Crystal & Space group & Case & Functional & Remark & Result \\
\hline
Ba$_{2}$N(11$\bar{2}$0) & R$\bar{3}$m & 3.9 Å film & r2SCAN & - & density of states within about 0.2 eV of the Fermi level 0.526 states/eV per atom \\
VTaC2 & P4/mmm & (110) surface, 8.7 Å film & PBE & - & density of states within about 0.2 eV of the Fermi level 0.542 states/eV per atom \\
L10 FeNi(110) & P4/mmm & 7.0 Å film & r2SCAN & - & density of states within about 0.2 eV of the Fermi level 0.910 states/eV per atom; spin polarisation near the Fermi level -69.29 %; largest spin moment on one atom 3.148 μB \\
TiAl & - & (110) film, about 10 Å thick ({100} on the underlying cubic axes), with Ge for the outermost Al & LDA+SOC & - & density of states within about 0.2 eV of the Fermi level 0.821 states/eV per atom \\
BaCo$_{2}$As$_{2}$ & I4/mmm & - & PBEsol & - & density of states within about 0.2 eV of the Fermi level 0.884 states/eV per atom; spin polarisation near the Fermi level 26.66 %; largest spin moment on one atom 0.317 μB \\
Ni$_{2}$Cu$_{3}$(10$\bar{1}$1) & R$\bar{3}$m & 6.5 Å film & PBE & - & density of states within about 0.2 eV of the Fermi level 0.856 states/eV per atom; spin polarisation near the Fermi level -48.43 %; largest spin moment on one atom 0.597 μB \\
CrFe$_{4}$ & C2/m & - & PBEsol & - & density of states within about 0.2 eV of the Fermi level 0.947 states/eV per atom; spin polarisation near the Fermi level 27.03 %; largest spin moment on one atom 2.125 μB \\
Cu & - & (0001) film, about 14 Å thick & LDA & - & density of states within about 0.2 eV of the Fermi level 0.311 states/eV per atom \\
WMo$_{2}$Si$_{6}$ & - & (001) film, about 10 Å thick ({100} on the underlying tetragonal axes), with Nb for the outermost Mo & AM05 & - & density of states within about 0.2 eV of the Fermi level 0.458 states/eV per atom \\
CoNi(10$\bar{1}$0) & R$\bar{3}$m & 3.5 Å film & PBEsol & - & density of states within about 0.2 eV of the Fermi level 1.398 states/eV per atom; spin polarisation near the Fermi level -76.97 %; largest spin moment on one atom 1.847 μB \\
RuCuAl$_{4}$ & R$\bar{3}$m & - & PBEsol & - & density of states within about 0.2 eV of the Fermi level 0.384 states/eV per atom \\
MoRuSi(110) & F$\bar{4}$3m & 6.1 Å film & PBEsol & - & density of states within about 0.2 eV of the Fermi level 0.946 states/eV per atom \\
C11b Cr$_{2}$Al(100) & - & 7.3 Å film & r2SCAN & doubtful & density of states within about 0.2 eV of the Fermi level 1.044 states/eV per atom \\
PtPI & P3m1 & - & LDA & - & density of states within about 0.2 eV of the Fermi level 0.421 states/eV per atom; mean Fermi velocity 5.625 10⁵ m/s \\
TiS & P-6m2 & (11-20) surface, 6.5 Å film & LDA & - & density of states within about 0.2 eV of the Fermi level 0.941 states/eV per atom \\
CaCO(100) & I4mm & 7.2 Å film & PBE & - & density of states within about 0.2 eV of the Fermi level 0.400 states/eV per atom \\
SrPtIn$_{2}$(001) & Cmcm & 16.0 Å film & PBEsol & doubtful & density of states within about 0.2 eV of the Fermi level 0.543 states/eV per atom \\
LuZr & Cm & (010) surface, 4.9 Å film & PBEsol & - & density of states within about 0.2 eV of the Fermi level 1.576 states/eV per atom \\
PtPdGe$_{2}$(010) & Pmn2$_{1}$ & 11.6 Å film & PBE & - & density of states within about 0.2 eV of the Fermi level 0.357 states/eV per atom \\
MoReS$_{4}$ & Cm & - & rev-vdW-DF2 & - & density of states within about 0.2 eV of the Fermi level 0.441 states/eV per atom \\
TiNbSi$_{2}$ & Immm & - & PBE & - & density of states within about 0.2 eV of the Fermi level 0.482 states/eV per atom; mean Fermi velocity 5.372 10⁵ m/s \\
TiHfCN(11$\bar{2}$0) & R3m & 9.5 Å film & PBE & - & density of states within about 0.2 eV of the Fermi level 0.411 states/eV per atom \\
B2 RuAl & - & - & RPBE & - & density of states within about 0.2 eV of the Fermi level 0.807 states/eV per atom; mean Fermi velocity 5.474 10⁵ m/s \\
Ni3Sn & P63/mmc & (0001) surface, 6.3 Å film & PBE & doubtful & density of states within about 0.2 eV of the Fermi level 1.035 states/eV per atom \\
hexagonal Laves phase TaCr$_{2}$(10$\bar{1}$0) & - & 4.2 Å film & r2SCAN & doubtful & density of states within about 0.2 eV of the Fermi level 1.459 states/eV per atom \\
WHfO4 & Pmmm & (010) surface, 10.3 Å film & optB86b-vdW & - & density of states within about 0.2 eV of the Fermi level 0.357 states/eV per atom \\
RuCoPtNi(110) & P4mm & 5.6 Å film & PBEsol & - & density of states within about 0.2 eV of the Fermi level 1.473 states/eV per atom; spin polarisation near the Fermi level -11.79 %; largest spin moment on one atom 1.477 μB \\
ZrNi$_{4}$As$_{2}$(001) & P4$_{2}$/mnm & 9.3 Å film & r2SCAN & - & density of states within about 0.2 eV of the Fermi level 0.771 states/eV per atom \\
NiH(110) & Fm$\bar{3}$m & 3.9 Å film & r2SCAN & - & density of states within about 0.2 eV of the Fermi level 0.922 states/eV per atom \\
TaNbAl$_{6}$(010) & C2/m & 3.8 Å film & PBEsol & - & density of states within about 0.2 eV of the Fermi level 0.995 states/eV per atom \\
IrCoAl$_{2}$ & Fm$\bar{3}$m & - & PBE & - & density of states within about 0.2 eV of the Fermi level 0.390 states/eV per atom; mean Fermi velocity 3.457 10⁵ m/s \\
Ni$_{2}$Ge(001) & Pnma & 14.6 Å film & PBEsol & - & density of states within about 0.2 eV of the Fermi level 0.543 states/eV per atom \\